First-principles data

Crystal; Space group; System; Theory; Remark; Result
LaFeAl2O6; R32; -; GGA-PBE; not the ground state; "hole eff. mass (directional harmonic avg.) 1.276 m_e; max. atomic spin moment ms 3.925 Bohr magnetons"
Sn3SiO8; R-3; (0001) biaxial strain, ε = +0.5%; GGA-PBEsol; doubtful; hole eff. mass (directional harmonic avg.) 2.698 m_e